Relaxed structures from a DFT study of the reaction NH3* → NH2* + H* on Ir(111) precovered with 9.7 O per nm²

They can include metastable forms and reference structures, such as a clean host or a free molecule. Learned potentials proposed many of the starting structures, and made any amorphous part.

A slab (Ir96O10), relaxed in rev-vdW-DF2 with the first 64 atoms held:
106
Lattice="10.9144 0 0 -5.4572 9.4522 0 0 0 27.5" pbc="T T F"
Ir 1.364 0.788 6
Ir 4.093 0.788 6
Ir 6.822 0.788 6
Ir 9.55 0.788 6
Ir 0 3.151 6
Ir 2.729 3.151 6
Ir 5.457 3.151 6
Ir 8.186 3.151 6
Ir -1.364 5.514 6
Ir 1.364 5.514 6
Ir 4.093 5.514 6
Ir 6.822 5.514 6
Ir -2.729 7.877 6
Ir 0 7.877 6
Ir 2.729 7.877 6
Ir 5.457 7.877 6
Ir 0 0 8.228
Ir 2.729 0 8.228
Ir 5.457 0 8.228
Ir 8.186 0 8.228
Ir -1.364 2.363 8.228
Ir 1.364 2.363 8.228
Ir 4.093 2.363 8.228
Ir 6.822 2.363 8.228
Ir -2.729 4.726 8.228
Ir 0 4.726 8.228
Ir 2.729 4.726 8.228
Ir 5.457 4.726 8.228
Ir -4.093 7.089 8.228
Ir -1.364 7.089 8.228
Ir 1.364 7.089 8.228
Ir 4.093 7.089 8.228
Ir 0 1.575 10.456
Ir 2.729 1.575 10.456
Ir 5.457 1.575 10.456
Ir 8.186 1.575 10.456
Ir -1.364 3.938 10.456
Ir 1.364 3.938 10.456
Ir 4.093 3.938 10.456
Ir 6.822 3.938 10.456
Ir -2.729 6.301 10.456
Ir 0 6.301 10.456
Ir 2.729 6.301 10.456
Ir 5.457 6.301 10.456
Ir -4.093 8.665 10.456
Ir -1.364 8.665 10.456
Ir 1.364 8.665 10.456
Ir 4.093 8.665 10.456
Ir 1.364 0.788 12.684
Ir 4.093 0.788 12.684
Ir 6.822 0.788 12.684
Ir 9.55 0.788 12.684
Ir 0 3.151 12.684
Ir 2.729 3.151 12.684
Ir 5.457 3.151 12.684
Ir 8.186 3.151 12.684
Ir -1.364 5.514 12.684
Ir 1.364 5.514 12.684
Ir 4.093 5.514 12.684
Ir 6.822 5.514 12.684
Ir -2.729 7.877 12.684
Ir 0 7.877 12.684
Ir 2.729 7.877 12.684
Ir 5.457 7.877 12.684
Ir 0.012 0.01 14.905
Ir 5.445 0.01 14.916
Ir -1.346 2.374 14.91
Ir 1.381 2.372 14.912
Ir 4.08 2.372 14.911
Ir 6.807 2.35 14.883
Ir -0.004 4.744 14.89
Ir 2.73 4.704 14.913
Ir 5.46 4.746 14.876
Ir 8.183 4.716 14.913
Ir -4.091 7.087 14.941
Ir -1.348 7.1 14.918
Ir 1.366 7.066 14.921
Ir 4.074 7.075 14.886
Ir -2.729 9.431 14.912
Ir 2.728 9.429 14.889
Ir 8.188 1.521 17.046
Ir -0.068 1.556 17.144
Ir 6.843 3.906 17.087
Ir 1.455 8.71 17.123
Ir 4.008 8.69 17.118
Ir 5.543 1.583 17.159
Ir 2.738 1.667 17.173
Ir -1.441 3.867 17.17
Ir 1.406 3.908 17.177
Ir 4.092 3.906 17.174
Ir -2.799 6.18 17.155
Ir 2.746 6.34 17.167
Ir 5.473 6.277 17.159
Ir -4.125 8.687 17.193
Ir -1.316 8.676 17.228
Ir 0.011 6.282 17.251
O 1.339 0.841 18.427
O 4.126 0.861 18.437
O -0.057 3.114 18.431
O 4.117 5.509 18.443
O -2.752 7.782 18.384
O 5.334 7.916 18.418
O 5.572 3.166 18.459
O -1.453 5.43 18.466
O 1.425 5.484 18.465
O 0.159 7.968 18.462
